Computed values

triclinic CsK$_4$GeO$_3$N$_2$H$_3$ (P1), gap: HSE06, wavelength: 589, thickness: 500 | r²SCAN with independent particles and HSE06's gap, at 589 nm | real part of the refractive index at 589 nm (provided the direct gap exceeds the photon energy): 1.72 | double refraction at 589 nm (if that is longer than the direct-gap wavelength): 0.028